Formula; Space group; Theory; Volume per atom [Å³ per atom]
monoclinic Na₂LaYTe₄; P2/m; SevenNet-0 (machine-learned potential); 33.2
monoclinic Pt₃Ag₇; C2/m; GGA-PBEsol; 16.0